Computed values

Q: What does HSE06 give for Al2S2Se (Immm)?
A: The volume is 19 Å³ per atom.

Task: estimate the r2SCAN result for MgYScCo₂ (I4̄m2).
Answer: volume 18 Å³ per atom

Task: estimate the PET-OMAD-S+D3(BJ) (machine-learned potential) result for CuC₂N₃ (Cmcm).
Answer: volume 12 Å³ per atom

Q: What does MACE-MPA-0 (machine-learned potential) give for HfMnAu₄ (P4/mmm) (pressurized to 4 GPa)?
A: The volume is 17 Å³ per atom.

Task: estimate the r2SCAN result for NaAlAsH (P63mc) (+2% uniaxial strain along [11-20]).
Answer: volume 19 Å³ per atom

Q: What does r²SCAN+SOC give for InAl₄As₂P₃ (R3m)?
A: The volume is 22 Å³ per atom.

Task: estimate the PBEsol result for Zn₂SSe (P4̄m2).
Answer: volume 21 Å³ per atom

Task: estimate the HSE06 result for Y₂Ag₂ZnHgGa₄ (C222).
Answer: volume 20 Å³ per atom

Task: estimate the GAM result for Cu2CdSnTe4 (I-42m) (+2.25% uniaxial strain along [100]).
Answer: volume 34 Å³ per atom

Task: estimate the PBEsol result for Y₂Au₂Te (P6̄m2).
Answer: volume 26 Å³ per atom

Task: estimate the r2SCAN result for LiZrRuAs (F4̄3m).
Answer: volume 15 Å³ per atom

Q: What does HISS give for Ba₂SrLa₃Ca₆ (I4mm) (-1.5% equibiaxial strain in (110))?
A: The volume is 47 Å³ per atom.